Simulation summary

crystal & symmetry & theory & computed minimum direct band gap [eV] \\
\hline
Ga$_{2}$InPAs$_{2}$ & I-4m2 & HSE06@PBE & 1.148 \\